Simulation summary

- hexagonal Ti4C2SnP (P-6m2): PET-OMAD-S (machine-learned potential) Voigt–Reuss–Hill shear modulus 100.4 GPa, Young's modulus (Voigt–Reuss–Hill average) 247.3 GPa, elastic stiffness constant C11 262.9 GPa, elastic stiffness constant C12 96.63 GPa, elastic stiffness constant C13 93.79 GPa, elastic stiffness constant C33 290.7 GPa
- tetragonal Mn3FeNi2 (P4/mmm), +3% biaxial (110) strain at constant perpendicular cell length: BLYP (remark: doubtful: the cells may be in different spin or electronic states, so their differences needn't come from the stated change) net spin moment 2.4 μB per atom
- K2InF5 (P4/mmm): PET-MAD-S 1.6 (machine-learned potential) ΔEf -2.9 eV per atom
- ZnMg3SeS3 (Pmm2): PET-MAD-S 1.6 (machine-learned potential) mean atomic volume 23 Å³/atom